RbNaIn$_{2}$Br$_{8}$ (I$\bar{4}$m2) by r2SCAN+rVV10 -> occupied Br 4p band center relative to the valence band maximum -0.85 eV
Cu2Ga2Se7Cl8 (C2/c) by r2SCAN+rVV10 -> occupied Se 4p band center relative to the valence band maximum -3.28 eV, 3p orbital population per Cl atom (occupied states) 5.4, occupied Cl 3p band center relative to the valence band maximum -3.17 eV
RbTlTcBr$_{6}$ (C2/c) by r2SCAN+rVV10 -> occupied Tc 4d band center relative to the valence band maximum -2.82 eV, 4p orbital population per Br atom (occupied states) 5.4, occupied Br 4p band center relative to the valence band maximum -1.83 eV
WMoSeS3 (P3m1) by r2SCAN+rVV10 -> occupied S 3p band center relative to the valence band maximum -4.19 eV